Computed values

cubic RbBO2 (Fd-3m, #227) was studied in LDA, where its density equals 5.19 g/cc. Within r2SCAN, hexagonal La2Ni2Te (P-6m2, #187) is found to have a cell volume per atom of 25.3 Å³ per atom. Within r2SCAN, KNO3-III is found to have an ε_inf of 2.17, a frequency of the softest optical mode at the Brillouin-zone center of 122 cm⁻¹ and a highest Γ-point phonon frequency including LO–TO splitting of 1465 cm⁻¹. Within r2SCAN, of the electrons alone, at long wavelengths, monoclinic BaNb2O3N2 (C2/m, #12) is found to have a birefringence of 0.512 and an optical index n of 2.712. orthorhombic Sr2WO5 (Pna2_1, #33) was studied in r2SCAN, where its ε(0) equals 41.1. Within r2SCAN, of the electrons alone, at long wavelengths, monoclinic SnP2S6 (C2, #5) is found to have an optical index n of 2.459 and a birefringence of 0.459. Within HSE06, Sn3O2F2 (P-421c) is found to have a theoretical lowest direct bandgap of 3.86 eV. cubic V7Pt (Pm-3, #200) was studied in r2SCAN, where its 300 K resistivity of 8-nm-wide square nanowires calculated with the r²SCAN functional equals 66.4 micro-ohm cm. Within r2SCAN+rVV10, an upper bound, orthorhombic Ag2ZnSnO4 (Pna2_1, #33) is found to have a polar well depth of -29.1 meV atom⁻¹. orthorhombic CdI2 (Pmma, #51) was studied in r2SCAN, where its electron DOS mass equals 0.50 mₑ, its lightest principal electron mass equals 0.43 mₑ, its m*e along the heaviest axis equals 0.62 mₑ, its energy separation to the next conduction band at the CBM equals 0.27 eV, its DOS effective mass md* for holes equals 2.04 mₑ and its effective hole mass mh* along the direction of smallest mass equals 0.64 mₑ. TlTi2O4 (Immm) was studied in r2SCAN+rVV10 (remark: the magnetic order is undecided), where its magnetic moment equals 0.00 Bohr magnetons per atom. tetragonal Rb2PdBr4 (P4/mmm, #123) was studied in r2SCAN+rVV10 (remark: without LO-TO splitting), where its ω_max(Γ) equals 246 cm⁻¹. orthorhombic Y3TcRuSi3 (Cmc2_1, #36) was studied in r2SCAN, where its density equals 5.86 g/cc, its energy above the convex hull of competing phases equals 2 meV atom⁻¹, its E_coh per atom equals 5.70 eV atom⁻¹ and its N(EF) equals 0.50 per eV per atom. Within r2SCAN, cubic Ho2TcIn (Fm-3m, #225) (remark: 4f levels left out) is found to have a theoretical E_gap of 0.00 eV. Within r2SCAN, tetragonal B2SO6 (I-42d, #122) is found to have a formation energy per atom of -1.92 eV atom⁻¹. Experimentally, KAlO2 (Pbca) has a formation enthalpy of -1141 kJ/mol (298 K). Within r2SCAN+rVV10, tetragonal KAlO2 (P4_12_12, #92) is found to have a formation energy per atom of -2.84 eV atom⁻¹.